{"compound": "Al4ZnMgO8", "space_group": "F-43m, #216", "system": "neutral Zn antisite on the Al site, 28-atom host supercell, chemical potentials taken from the elemental phases", "method": "DFT (PBEsol)", "defect formation energy [eV]": 6.05}
{"compound": "ZnHg2Te3", "space_group": "C2, #5", "system": "neutral Li interstitial defect, 24-atom host supercell, chemical potentials taken from the elemental phases", "method": "r²SCAN+rVV10+SOC", "remark": "doubtful: it includes the strain energy of another functional's geometry", "defect formation energy [eV]": -0.45}
{"compound": "inverse spinel SnCd2O4", "space_group": "Imma, #74", "system": "neutral Cd interstitial, 28-atom host supercell, chemical potentials taken from the elemental phases", "method": "DFT (PBEsol)", "defect formation energy [eV]": 1.73}
{"compound": "Sn2Pb5S4Se3", "space_group": "C2, #5", "system": "neutral Pb interstitial, 28-atom host supercell, chemical potentials taken from the elemental phases", "method": "PET-OMat-S (machine-learned potential)", "defect formation energy [eV]": 2.08}
{"compound": "ZrO2", "space_group": "Pca2_1, #29", "system": "neutral O vacancy (4-fold site), oxygen-rich, 24 atoms/cell", "method": "DFT (PBEsol)", "defect formation energy [eV]": 5.96}
{"compound": "Co2CuS4", "space_group": "I4_1/amd, #141", "system": "neutral Cu vacancy, 28-atom host supercell, chemical potentials taken from the elemental phases", "method": "MACE-MPA-0 (machine-learned potential)", "defect formation energy [eV]": 1.20}
{"compound": "In2Lu3N5", "space_group": "C2/m, #12", "system": "neutral N vacancy (site 1 of 3), 30-atom host supercell, chemical potentials taken from the elemental phases", "method": "DFT-LDA", "remark": "doubtful", "defect formation energy [eV]": 3.51}
{"compound": "Cu2ThH2", "space_group": "P6/mmm, #191", "system": "neutral Th vacancy, 30-atom host supercell, chemical potentials taken from the elemental phases", "method": "SevenNet-l3i5 (machine-learned potential)", "defect formation energy [eV]": 3.75}